1. the gas-phase reaction SiH3(NHiPr) → SiH3 + NHiPr: a collision-limit estimate on CCSD(T)//PBE0-D3(BJ) (remark: not checked against measurements) log₁₀ of the upper-bound high-pressure-limit rate coefficient in s⁻¹ at 200 °C -25.6, log₁₀ of the upper-bound high-pressure-limit rate coefficient in s⁻¹ at 300 °C -17.8, log₁₀ of the upper-bound high-pressure-limit rate coefficient in s⁻¹ at 400 °C -12.3
2. baddeleyite-type hafnium oxide, Ca substituting for Hf neighboring a H interstitial (Ca_Hf–H_i), charge -1, C1 symmetry, local vibrational mode: the 2nd highest of 3, a bend or wag of H across its bond to O: HSE06 at r2SCAN's lattice harmonic vibrational frequency 1252 1/cm
3. HF on Ge(111) whose top Ge atoms each carry one Cl, coverage 0.80 per nm², intact: HSE06-D3//r2SCAN+rVV10 (remark: not checked against measurements) adsorption energy (negative if bound) -0.13 eV
4. a rearranged form of amorphous SiO2 with OH, after adsorbing 2.8 HF per nm², 1.45 nm² cell: r2SCAN+rVV10 (remark: a rebuilt layer, which a real surface needn't reach; from a provisional projection; one patch of a glass that a learned potential made) mean ICOHP per H-O bond, added H with 1 O neighbors -9.28 eV, mean H-O bond order (ICOBI) for added H bonded to 1 O 0.74
5. an isolated pair of neutral H and Se atoms, lowest electronic state found, relative to the separate atoms: scalar-relativistic LDA (remark: not checked against measurements) V(r = 0.25 Å) 439.1 eV, V(r = 0.3 Å) 287.9 eV, V(r = 0.35 Å) 199.0 eV, V(r = 0.4 Å) 143.4 eV, V(r = 0.45 Å) 106.4 eV, V(r = 0.5 Å) 80.36 eV
6. MoOCl4 adsorbed on bare Co(0001), coverage 1.19 per nm², intact: r2SCAN+rVV10 (remark: at best metastable, as a reacted form is lower in r2SCAN+rVV10) Bader net charge on the adsorbed molecule or its fragments -1.67 e, adsorption-induced work function change 0.39 eV, unsigned net spin moment of the adsorbate by Hirshfeld population analysis 1.47 μ_B
7. fluorine atom replacing sulfur in a free-standing 1T-SnS2 monolayer: DFT-HSE06 (remark: depends on the cell's size; such values missed their lab check) transition level ε(+/0) measured from the VBM 2.06 eV, transition level ε(+/0) measured down from the CBM 0.47 eV, vacuum-referenced (+1/0) charge transition level -5.38 eV
8. amorphous mixed oxide of indium, gallium and zinc in the atomic proportions 3:1:1, In atom (bonded to 5 O; 3.25 Å from the defect) at interstitial H (charge -1; as H on metal; nearest metals In at 1.8 Å, Ga at 1.9 Å, In at 2.8 Å, In at 3.0 Å and In at 3.2 Å): LAK on r2SCAN geometries (remark: such values missed their lab check, which had only other elements; a learned potential made the glass; usually not the lowest form at this charge) ¹¹⁵In quadrupole coupling C_Q (eQV_zz/h) 131 MHz
9. clean W(110) surface, (cyclopentadienyl)tris(dimethylamido)zirconium adsorbed, 1.13 nm² cell: transition-state theory on rev-vdW-DF2//r2SCAN+rVV10 (remark: this method missed its lab check on desorption; crowded by its periodic images; the adsorbed molecule has a nearly broken bond) Arrhenius E_des for intact molecular desorption at 250 °C 3.75 eV, log10 of the rate coefficient for molecular desorption in s⁻¹ at 150 °C -22.8, log10 of the rate coefficient for molecular desorption in s⁻¹ at 250 °C -14.2, log10 of the rate coefficient for molecular desorption in s⁻¹ at 350 °C -8.4, log10 of the rate coefficient for molecular desorption in s⁻¹ at 450 °C -4.3
10. a single Pd adatom on Pt(110): DFT-PBEsol nearest-neighbour distance to Pt at the preferred adsorption site 2.64 Å, vertical adatom height in the most favourable adsorption site, referenced to the clean surface's outermost atom 1.28 Å, Bader charge q in the most favorable site 0.08 e, magnitude of the adatom's Hirshfeld magnetic moment (spin only) at the lowest-energy site 0.00 μ_B
11. [Sn(OH)5(H2O)]⁻ dissolved in water, octahedral, singlet: B3LYP-D4/C-PCM with no outer waters highest harmonic vibrational frequency 3821 1/cm
12. neutral loss of NCO on electron ionization of gaseous SiH3(NCO) (products: SiH3⁺ + NCO + 2 e⁻): PBE0-D3(BJ)//ωB97X-D3(BJ) (remark: not checked against measurements) thermochemical threshold at 0 K 13.07 eV